First-principles data

Compound  Space group  Case  Theory  Remark  Result
Ni₂In  P-3m1  -  r²SCAN  -  density 9.518 g cm⁻³; average nearest-neighbor distance ⟨d_NN⟩ 2.553 Å; a 4.226 Å; c 5.238 Å; shortest interatomic distance involving Ni 2.524 Å
VFe₃  Pm-3n  -  WC  doubtful  density of electronic states g(E) within roughly 0.2 eV on either side of the Fermi level 0.741 states/eV per atom; spin polarization around the Fermi energy 12.71 %; largest atomic spin magnetic moment 2.160 μB
SnSi₄C₅  P3m1  -  GW (G0W0@r2SCAN)  -  calculated electronic band gap 1.6 eV
SbPS  P4/nmm  at the lattice parameters of SbPSe  HSE12  -  calculated electronic band gap 0.0 eV
Sc₂Se₂Te  Immm  -0.5% biaxial strain parallel to (001)  DFT-LDA  -  calculated min. direct gap 0.930 eV
Li₂Nb₂Se₃S  P3m1  -  HSE  -  calculated min. direct gap 1.550 eV
Ca₅MgTe₅S  Cm  -0.75% biaxial strain parallel to (100)  HSE  -  cell volume per atom 30 Å³ per atom
In₂Al₄As₅P  P3m1  -  PET-MAD-S 1.6 (machine-learned potential)  -  single-crystal elastic constant C44 28.87 GPa; Poisson's ratio (Hill) 0.274; empirically estimated Vickers hardness 5.273 GPa; polycrystalline P-wave velocity 5.142 km/s; polycrystalline transverse sound velocity 2.870 km/s; θ_D from the mean sound velocity 328.6 K
Cd₃Zn₂SSe₄  R3m  -  MACE-MPA-0 (machine-learned potential)  -  single-crystal elastic constant C44 13.60 GPa; Poisson's ratio (Hill) 0.345; polycrystalline P-wave velocity 3.701 km/s; polycrystalline transverse sound velocity 1.802 km/s; θ_D from the mean sound velocity 201.5 K
CaPdAgPb2  I-4m2  -  PET-OMat-S (machine-learned potential)  -  cell volume per atom 27 Å³ per atom
Na₅CuO₂Te  P4/mmm  +3.6% [100]/[001] shear strain  r²SCAN  doubtful: the cell may not be fully relaxed  hole conductivity effective mass (directional harmonic mean) 1.281 m_e
chromium mononitride (CrN)  P6₃/mmc  -2% [1-100] uniaxial strain  r²SCAN  -  density of electronic states g(E) within roughly 0.2 eV on either side of the Fermi level 0.661 states/eV per atom; total energy per atom referenced to zero strain 6.149 meV/atom; applied uniaxial stress (σ > 0 for tension) -11.94 GPa
Nb3SbO8F4  Pmm2  -  WC  -  calculated min. direct gap 1.952 eV
In₄Bi₂SeS  I-4m2  -  r2SCAN+D3(BJ)  -  density of electronic states g(E) within roughly 0.2 eV on either side of the Fermi level 0.276 states/eV per atom
Ti₂TaNbCu₂Al₁₀  I4/mmm  -  r²SCAN  -  cell volume per atom 15 Å³ per atom
PbZnSeTe  P2/m  -  PET-OMat-S (machine-learned potential)  -  cell volume per atom 27 Å³ per atom